Simulation summary

GAM run on NiBa₄ [Fdd2], -1% biaxial strain in the (001) plane finished: computed E_gap = 0.00 eV
rev-vdW-DF2 run on Pt₂TaS₃Se₃ [P3m1] finished: mean density of states in a window of roughly ±0.2 eV centred on E_F = 0.274 states/eV per atom
HSE03 run on U₂N₂Se [P3̄m1] finished: computed E_gap = 0.00 eV
SOGGA run on PtMnTe [R3m], -1% uniaxial strain along [1-100] finished: mean density of states in a window of roughly ±0.4 eV centred on E_F = 0.304 states/eV per atom, largest local magnetic moment (spin contribution) = 4.091 Bohr magnetons
r2SCAN run on Sn₂TaSc₃ [P3̄m1] finished: computed E_gap = 0.00 eV
r2SCAN run on PbZrO3 [P21/m], -2.4% uniaxial strain along [010] finished: computed E_gap = 3.21 eV
PBEsol+SOC run on IrFe₃ [P4/mmm], +2.4% biaxial strain in the (001) plane finished: net magnetization = 2.18 μB/atom
PBEsol run on FeZn2Al6 [P-62m], -1% biaxial strain in the (0001) plane finished: volume = 14.5 Å^3/atom
PET-OMat-S (machine-learned potential) run on Zn₂Pd₃AgCa₄ [C2] finished: volume = 22.4 Å^3/atom
r²SCAN+rVV10 run on IrSnSSe₃ [Pm] finished: bulk modulus B_0 = 57 GPa
GAM run on MnSrAs₂ [I4/mmm], at 1.5 GPa finished: net magnetization = 0.00 μB/atom
r2SCAN run on pyrochlore Ta₂Ca₂O₇, -2% biaxial strain in the (001) plane finished: hole conductivity effective mass (directional harmonic mean) = 1.670 m₀, E_strain = 11.23 meV per atom, mean in-plane stress σ_∥ (positive = tensile) = -6.782 GPa
MS1 run on Cu₂CeAg [P6₃/mmc] finished: net magnetization = 0.25 μB/atom
r²SCAN+D3(BJ) run on Sc₂S₃ [Fddd], +2.4% biaxial strain in the (001) plane finished: volume = 21.7 Å^3/atom
PET-OMat-S (machine-learned potential) run on NbTi2Si3C6 [P3m1] finished: bulk modulus B_0 = 177 GPa
MACE-MPA-0 (machine-learned potential) run on InIr₄Ca₂Ge₃ [P4̄m2], -2.4% uniaxial strain along [001] finished: E_strain = 2.468 meV per atom, uniaxial normal stress (compression negative) = -1.664 GPa
PBEsol run on Ni₃Fe [P4/mmm] (remark: not the ground state) finished: crystal density = 9.105 g/cm3, nearest-neighbor distance averaged over all atoms = 2.462 Å, a = 3.488 Å, c-axis length = 6.954 Å, average Ni-site bond length (12 nearest neighbors) = 2.464 Å
r2SCAN run on Cd₅V₄O₁₂ [C2/c], on the lattice of V4Mn5O12 finished: nearest-neighbor distance averaged over all atoms = 1.941 Å, mean first-shell distance ⟨R⟩ for the Cd site = 2.152 Å
LDA run on AuS2Cl [C2221] (remark: doubtful: it relaxed to a cell whose proportions differ from the given one's by over 8%; without LO-TO splitting) finished: highest Γ-point phonon frequency = 631 cm^-1
r2SCAN run on CoAgCs₂Cl₆ [P3̄m1] (remark: doubtful) finished: hole conductivity effective mass (directional harmonic mean) = 4.206 m₀
MACE-MPA-0 (machine-learned potential) run on HfIn₂Br₂I₄ [C2/m], +3% biaxial strain in the (100) plane, other dimensions held finished: E_strain = 2.850 meV per atom, mean in-plane stress σ_∥ (positive = tensile) = 0.307 GPa
r²SCAN+SOC run on Al₄Ru₅Nb [P4/mmm] (remark: doubtful: it includes the strain energy of another functional's geometry) finished: heat of formation = -0.69 eV atom⁻¹
r2SCAN run on SnHgCu₂S₂Te₂ [C2] finished: volume = 25.5 Å^3/atom
HSE06 run on IrRuMoO₆ [P3̄m1], at 2 GPa finished: largest local magnetic moment (spin contribution) = 1.811 Bohr magnetons